Computed values

[r2SCAN-D4/SMD//B3LYP-D4] aqueous-phase hydrolysis of the Si-O linkage by H₃O⁺ in the Si(OH)F₂-OSiH₃ cluster representing SiO₂, 2 additional explicit H₂O, etchant at 1 mol L⁻¹, associative reaction path (remark: this method missed its lab check; probably too high, as the hydronium must stay beside the bond): ΔG‡(25 °C, largest rise from reactants or any earlier minimum) = 70.1 kJ/mol, log10 of the per-bond transition state theory rate in s⁻¹ at 25 °C in 1 M etchant = 0.5
[PBE0-D3(BJ)/SMD//B3LYP-D4] the aqueous cleavage of the Si-N bond of SiF3-NHSiH3 (a cluster model of silicon nitride) by water, 6 further explicit waters, in pure water, associative path (remark: this method missed its lab check; rough, as its top isn't a saddle; ωB97M-V's Si-N barriers are far below those from measured etch rates): ΔG‡(25 °C, largest rise from reactants or any earlier minimum) = 25.6 kJ/mol, log10 of the per-bond transition state theory rate in s⁻¹ at 25 °C in pure H2O = 8.3
[r2SCAN-D4/SMD//B3LYP-D4] SiF₃–AsH₂ cluster model of As-doped silicon with its Si–As bond cleaved by HF₂⁻ in aqueous solution, 3 additional explicit H₂O, etchant at 1 mol L⁻¹, alternative pathway (associative) rather than the lowest found (remark: this method missed its lab check; rough, as a constrained structure stands in for a saddle): ΔG‡(25 °C, largest rise from reactants or any earlier minimum) = 29.5 kJ/mol
[LC-ωPBE-D3(BJ)/SMD//B3LYP-D4] the aqueous oxidation of the Si-Si bond of Si(OH)-Si at a corner of a ten-atom cage cut from silicon and capped with H, as on a (111) face (a cluster model of silicon) by H2O2 with HF, 3 further explicit waters, etchant at 1 mol/L, its parts already together, an alternative to the lowest path found, multistep oxidation (remark: this method missed its lab check): ΔG‡(25 °C, largest rise from reactants or any earlier minimum) = 131.7 kJ/mol
[LC-ωPBE-D3(BJ)/SMD//B3LYP-D4] H₃PO₄-assisted hydrolysis of the Si–H bond of the silicon cluster model Si(SiH₃)₂(OH)-H in aqueous solution, 3 additional explicit H₂O, etchant at 1 mol L⁻¹, associative reaction path (remark: this method missed its lab check): ΔG‡(25 °C, largest rise from reactants or any earlier minimum) = 106.1 kJ/mol, log10 of the per-bond transition state theory rate in s⁻¹ at 25 °C in 1 M etchant = -5.8
[ωB97M-V/C-PCM//B3LYP-D4] cleavage of the Si–O bond by HF in water for the Si(OH)₃-OSi(OH)₃ cluster model of SiO₂, 4 additional explicit H₂O, etchant at 1 mol L⁻¹, associative reaction path (remark: this method missed its lab check): ΔG‡(25 °C, largest rise from reactants or any earlier minimum) = 63.2 kJ/mol, log10 of the per-bond transition state theory rate in s⁻¹ at 25 °C in 1 M etchant = 1.7
[ωB97M-V/SMD//B3LYP-D4] aqueous Si-N bond cleavage of Si(NH₂)₂-NH in the Si(NH₂)₂NH(SiH₂NH)₃ ring (silicon nitride cluster model) by HF with H₃O⁺, explicit solvation by 3 extra waters, 1 molar etchant in preassociated form, associative channel (remark: this method missed its lab check; another path, with a much lower barrier, may be taken instead; ωB97M-V's Si-N barriers are far below those from measured etch rates): ΔG‡(25 °C, largest rise from reactants or any earlier minimum) = 43.2 kJ/mol, log10 of the pseudo-first-order Eyring rate constant per bond in s⁻¹ at 25 °C and 1 mol/L preassociated etchant = 5.2
[PBE0-D3(BJ)/SMD//B3LYP-D4] the aqueous cleavage of the Ge-Ge bond of Ge(GeH3)(OH)2-GeH3 (a cluster model of germanium) by HF, 2 further explicit waters, etchant at 1 mol/L, direct path with no adduct (remark: this method missed its lab check; ωB97M-V's barriers for Ge and SiGe are far above those from measured etch rates): ΔG‡(25 °C, largest rise from reactants or any earlier minimum) = 139.3 kJ/mol, log10 of the per-bond transition state theory rate in s⁻¹ at 25 °C in 1 M etchant = -11.6
[r2SCAN-D4/SMD//B3LYP-D4] cleavage of the Si-H bond of SiH₂(GeH₃)-H (a cluster model of SiGe) by HF₂⁻ with NH₄⁺ in aqueous solution, explicit solvation by 3 extra waters, 1 molar etchant in preassociated form, associative channel (remark: this method missed its lab check): ΔG‡(25 °C, largest rise from reactants or any earlier minimum) = 70.0 kJ/mol, log10 of the pseudo-first-order Eyring rate constant per bond in s⁻¹ at 25 °C and 1 mol/L preassociated etchant = 0.5
[LC-ωPBE-D3(BJ)/SMD//B3LYP-D4] oxidative attack of H₂O₂ on the Ga–As bond of the Ga(OH)₂(H₂O)–AsH₂ cluster model of GaAs in water, 3 additional explicit water molecules, 1 M etchant, single-step oxidation, alternative to the lowest pathway found (remark: this method missed its lab check; the metal has fewer neighbors than in many solids, so may react far more easily than its film; the metal may hold too few waters; ωB97M-V's barriers on metals are below measured ones): ΔG‡(25 °C, largest rise from reactants or any earlier minimum) = 145.4 kJ/mol
[PBE0-D3(BJ)/SMD//B3LYP-D4] wet-etch step in which aqueous HF cleaves the Si-H bond on silicon (modeled as the cluster SiH(SiH₃)₂-H), 2 additional explicit H₂O, etchant at 1 mol L⁻¹, associative reaction path (remark: this method missed its lab check): ΔG‡(25 °C, largest rise from reactants or any earlier minimum) = 115.5 kJ/mol, log10 of the per-bond transition state theory rate in s⁻¹ at 25 °C in 1 M etchant = -7.4
[ωB97M-V/C-PCM//B3LYP-D4] HF₂⁻-induced splitting of Hf(OH)₃-OHf(OH)₃ (HfO₂ model cluster) at its Hf–O bond under aqueous conditions, explicit solvation by 4 extra H2O, etchant conc. 1 M, alternate mechanism to the lowest found, via initial addition of the new ligand to the metal (remark: this method missed its lab check; the metal has fewer neighbors than in many solids, so may react far more easily than its film; the metal may hold too few waters; ωB97M-V's barriers on metals are below measured ones; forms with a further bridge, which can be much lower, were left out): ΔG‡(25 °C, largest rise from reactants or any earlier minimum) = 49.4 kJ/mol
[r2SCAN-D4/SMD//B3LYP-D4] Si-Si bond breaking in Si(OH)F-Si by HF/H₃O⁺ in water, edge site, ten-atom Si cage with H termination, (100)-face cluster model, 3 additional explicit solvent waters, etchant standard state 1 mol/L, etchant pieces together from the start, second alternative route, associative (remark: this method missed its lab check): ΔG‡(25 °C, largest rise from reactants or any earlier minimum) = 91.1 kJ/mol
[ωB97M-V/C-PCM//B3LYP-D4] aqueous Si–Si bond cleavage in SiH₂(OH)-SiH₃ (a cluster model of silicon) by H2O with the assistance of NH₃, 3 additional explicit H₂O, etchant at 1 mol L⁻¹, associative reaction path (remark: this method missed its lab check): ΔG‡(25 °C, largest rise from reactants or any earlier minimum) = 52.6 kJ/mol, log10 of the per-bond transition state theory rate in s⁻¹ at 25 °C in 1 M etchant = 3.6
[ωB97M-V/SMD//B3LYP-D4] Si-Si back-bond oxidation of edge SiH(OH)-Si on an H-saturated Si10 cluster mimicking a (100) silicon face, by H₂O₂ and HCl in water, 3 extra waters included explicitly, relative to the preassociated etchant at 1 M, multistep oxidation path (remark: this method missed its lab check): ΔG‡(25 °C, largest rise from reactants or any earlier minimum) = 101.5 kJ/mol, log10 of the pseudo-first-order Eyring rate constant per bond in s⁻¹ at 25 °C and 1 mol/L preassociated etchant = -5.0
[ωB97M-V/SMD//B3LYP-D4] SiGe cluster model SiH(GeH₃)₂-H undergoing Si-H oxidation by H₂O₂ in water, 3 additional explicit water molecules, 1 M etchant, single-step oxidation, alternative to the lowest pathway found (remark: this method missed its lab check): ΔG‡(25 °C, largest rise from reactants or any earlier minimum) = 147.4 kJ/mol
[ωB97M-V/C-PCM//B3LYP-D4] aqueous-phase hydrolysis of the Ga-O linkage by H₃O⁺ in the GaCl₂(H₂O)-OGa(OH)₂(H₂O) cluster representing Ga₂O₃, 3 more waters included explicitly, 1 mol dm⁻³ etchant, proceeds by hydrolysis (remark: this method missed its lab check; the metal has fewer neighbors than in many solids, so may react far more easily than its film; the metal may hold too few waters; ωB97M-V's barriers on metals are below measured ones; forms with a further bridge, which can be much lower, were left out): ΔG‡(25 °C, largest rise from reactants or any earlier minimum) = 20.9 kJ/mol, log10 of the per-bond transition state theory rate in s⁻¹ at 25 °C in 1 M etchant = 9.1
[DLPNO-CCSD(T)/CBS//B3LYP-D4 plus ωB97M-V/SMD solvation] the aqueous cleavage of the Si-H bond of SiH(GeH3)(OH)-H (a cluster model of SiGe) by OH⁻, 3 further explicit waters, etchant at 1 mol/L, associative path (remark: this method missed its lab check): ΔG‡(25 °C, largest rise from reactants or any earlier minimum) = 68.3 kJ/mol, log10 of the per-bond transition state theory rate in s⁻¹ at 25 °C in 1 M etchant = 0.8
[ωB97M-V/C-PCM//B3LYP-D4] attack of aqueous HF that severs the Zn–O bond of Zn(OH)(H₂O)₂–OGa(OH)₂(H₂O) (a molecular model of indium, gallium, zinc or tin oxides such as IGZO or ITO), explicit solvation by 3 further H2O, 1 mol dm⁻³ etchant, mechanism in which the metal first coordinates the new ligand (remark: this method missed its lab check; the metal has fewer neighbors than in many solids, so may react far more easily than its film; the metal may hold too few waters; ωB97M-V's barriers on metals are below measured ones; forms with a further bridge, which can be much lower, were left out): ΔG‡(25 °C, largest rise from reactants or any earlier minimum) = 35.1 kJ/mol, log10 of the per-bond transition state theory rate in s⁻¹ at 25 °C in 1 M etchant = 6.6
[ωB97M-V/C-PCM//B3LYP-D4] HF-aided aqueous reaction of water with the SiO₂ model cluster Si(OH)₂F-OSi(OH)₃ that breaks the Si–O bond, 3 additional explicit H₂O, etchant at 1 mol L⁻¹, alternative pathway (associative) rather than the lowest found (remark: this method missed its lab check): ΔG‡(25 °C, largest rise from reactants or any earlier minimum) = 73.3 kJ/mol
[LC-ωPBE-D3(BJ)/SMD//B3LYP-D4] OH⁻-induced splitting of Ge(SiH₃)(OH)₂-SiH₃ (SiGe model cluster) at its Ge–Si bond under aqueous conditions, no added explicit water, 1 mol L⁻¹ etchant, associative reaction path (remark: this method missed its lab check; with so few waters the barrier may be far off; ωB97M-V's barriers for Ge and SiGe are far above those from measured etch rates): ΔG‡(25 °C, largest rise from reactants or any earlier minimum) = 58.7 kJ/mol, log10 of the per-bond transition state theory rate in s⁻¹ at 25 °C in 1 M etchant = 2.5
[ωB97M-V/C-PCM//B3LYP-D4] aqueous cleavage of the Si-H bond of Si(OH)-H on an edge of a ten-atom cage cut from silicon and capped with H, as on a (100) face (a cluster model of silicon) by HF2⁻ with NH4⁺, explicit solvation by 3 extra waters, 1 molar etchant in preassociated form, direct channel, not via an adduct (remark: this method missed its lab check): ΔG‡(25 °C, largest rise from reactants or any earlier minimum) = 105.7 kJ/mol, log10 of the pseudo-first-order Eyring rate constant per bond in s⁻¹ at 25 °C and 1 mol/L preassociated etchant = -5.7
[PBE0-D3(BJ)/SMD//B3LYP-D4] OH⁻-induced splitting of Si(OH)F₂-OSiH₃ (SiO₂ model cluster) at its Si–O bond under aqueous conditions, 6 additional explicit H₂O, etchant at 1 mol L⁻¹, associative reaction path (remark: this method missed its lab check): ΔG‡(25 °C, largest rise from reactants or any earlier minimum) = 54.5 kJ/mol, log10 of the per-bond transition state theory rate in s⁻¹ at 25 °C in 1 M etchant = 3.2
[ωB97M-V/C-PCM//B3LYP-D4] cleavage of the Hf–O bond by HF in water for the Hf(OH)₃-OHf(OH)₃ cluster model of HfO₂, explicit solvation by 4 extra H2O, etchant conc. 1 M, alternate mechanism to the lowest found, via initial addition of the new ligand to the metal (remark: this method missed its lab check; the metal has fewer neighbors than in many solids, so may react far more easily than its film; the metal may hold too few waters; ωB97M-V's barriers on metals are below measured ones; forms with a further bridge, which can be much lower, were left out): ΔG‡(25 °C, largest rise from reactants or any earlier minimum) = 55.3 kJ/mol